{"compound": "Fe8AuAl", "space_group": "P4/mmm", "method": "r²SCAN", "V/N [A^3/atom]": 12.6}
{"compound": "AcCoO3", "space_group": "Imma", "method": "r²SCAN+U", "V/N [A^3/atom]": 12.1}
{"compound": "Be13Sb", "space_group": "Fm-3c", "method": "r²SCAN", "V/N [A^3/atom]": 9.7}
{"compound": "Rb6ZnAs2Te", "space_group": "R-3m", "method": "r²SCAN+rVV10", "V/N [A^3/atom]": 43.2}
{"compound": "MgGa2Te4", "space_group": "Pc", "method": "r²SCAN+rVV10", "V/N [A^3/atom]": 31.9}
{"compound": "Ti2FeCo3Ge2", "space_group": "Pn-3m", "method": "r²SCAN", "V/N [A^3/atom]": 12.2}
{"compound": "Ta2Te", "space_group": "P4/nmm", "method": "r²SCAN+rVV10", "V/N [A^3/atom]": 21.5}
{"compound": "RhPdCu2ZnAl3", "space_group": "P4mm", "method": "r²SCAN", "V/N [A^3/atom]": 13.2}
{"compound": "Cr2TiO5", "space_group": "P-1", "method": "r²SCAN+U", "V/N [A^3/atom]": 10.2}
{"compound": "Cs2Ga2Te3S", "space_group": "C2/c", "method": "HSE", "V/N [A^3/atom]": 37.5}
{"compound": "NaLiZnSnS4", "space_group": "I-4", "method": "r²SCAN+rVV10", "V/N [A^3/atom]": 22.7}
{"compound": "TaAu2", "space_group": "I4/mmm", "method": "r²SCAN", "V/N [A^3/atom]": 17.3}
{"compound": "La9Pt26B10", "space_group": "I4mm", "method": "r²SCAN", "V/N [A^3/atom]": 16.7}
{"compound": "LiCdInS3", "space_group": "Cm", "method": "HSE06+D3", "V/N [A^3/atom]": 22.3}
{"compound": "La4Ir11", "space_group": "P-3m1", "method": "r²SCAN+rVV10", "V/N [A^3/atom]": 18.4}
{"compound": "AuGa19Sn5O40", "space_group": "Cm", "method": "r²SCANh", "V/N [A^3/atom]": 11.6}